Calculated properties

compound, symmetry, case, method, theoretical E_g^dir [eV]
HfZrGe2O8, C2/m, -, GW (G₀W₀@PBE), 2.951
GeSi₆, R3m, "biaxially strained by +2% in the (0001) plane, cell otherwise fixed", DFT (LDA), 0.861